Simulation summary

Within r²SCAN+rVV10, Sn2Ca5Sb6 [Pbam, no. 55] is found to have a calculated least direct gap with spin-orbit coupling of 0.18 eV.

MoP3O9 [Cc, no. 9] was studied in r²SCAN+U, where its calculated band gap equals 4.51 eV.

InAgPdY [F-43m, no. 216] was studied in DFT-r2SCAN, where its electrons per atom (filled shells, In 5s) equals 1.2, its band centre from the Fermi level (filled shells, In 5s) equals -5.99 eV, its electrons per atom (filled shells, In 5p) equals 2.5 and its band centre from the Fermi level (filled shells, In 5p) equals -2.48 eV.

LuCsP2O7 [P21/c, no. 14] was studied in DFT-r2SCAN, where its electron mass (along [10−1]) equals 0.47 m_e, its electron mass (along b) equals 0.49 m_e and its electron mass (at 6° from [101]) equals 0.53 m_e.

Within DFT-r2SCAN, InAg5Sc6 [Cmmm, no. 65] is found to have a mean Bader charge (Sc) of 1.53 e, a mean Bader charge (Ag) of -1.55 e and a mean Bader charge (In) of -1.43 e.

Within DFT-HSE06, Cs4RbBr5 [I4/mmm] is found to have a calculated least direct gap of 5.52 eV, a calculated band gap with spin-orbit coupling of 5.34 eV and a calculated least direct gap with spin-orbit coupling of 5.34 eV.

Ti6Ca2O11N2 [Cm, no. 8] was studied in DFT-HSE06, where its calculated least direct gap equals 3.90 eV and its calculated band gap with spin-orbit coupling equals 3.59 eV.

PuTlGeS3 [P21/m, no. 11] was studied in r²SCAN+rVV10, where its electrons per atom (filled shells, Ge 4s) equals 1.6, its band centre from the valence band top (filled shells, Ge 4s) equals -7.63 eV, its electrons per atom (filled shells, Ge 4p) equals 2.1, its electrons per atom (filled shells, S 3p) equals 4.5 and its band centre from the valence band top (filled shells, S 3p) equals -3.15 eV.

Within DFT-r2SCAN, IrMn5 [C2/m, no. 12] is found to have an energy of formation of -0.23 eV per atom.

Within DFT-r2SCAN, Ga2Ru3Hf2 [C2/m, no. 12] is found to have a nearest neighbours (Ru–Ga) of 2.51 Å and a nearest neighbours (Hf–Ru) of 2.70 Å.

Within DFT-r2SCAN, CrFeB3 [Cmcm] is found to have a mean Bader basin volume (Cr) of 8.1 Å³, a mean Bader basin volume (Fe) of 9.0 Å³ and a mean Bader basin volume (B) of 7.4 Å³.

Na2CoU2(C2O4)6·4H2O [P-1, no. 2] was studied in DFT-HSE06, where its calculated least direct gap equals 3.25 eV.

PuEr2Ca3N6 [C2/m, no. 12] was studied in DFT-HSE06 (remark: 4f levels left out), where its calculated least direct gap equals 1.76 eV.

Within r²SCAN+rVV10, 121Sb Mössbauer spectroscopy of AgSrSb [P63/mmc, no. 194] is found to have an isomer shift against InSb (Sb) of 1.71 mm/s, a quadrupole coupling (Sb) of 5.50 mm/s, a field gradient Vzz (Sb) of -12.6 ×10²¹ V/m² and a field gradient's asymmetry (Sb) of 0.00.

VNb2Ti [P4/mmm, no. 123] was studied in DFT-r2SCAN, where its unscreened plasma energy of free electrons equals 5.42 eV, its least unscreened plasma energy over polarisations equals 5.34 eV, its lowest plasmon equals 10.28 eV, its sunlight absorbed by an opaque piece equals 36 %, its daylight through a 10 nm film equals 21 % and its width of hyperbolic range equals 0.00 eV.

AlPtMg [Pnma, no. 62] was studied in DFT-r2SCAN, where its resistivity times mean free path along worst axis equals 15.0 ×10⁻¹⁶ Ω m².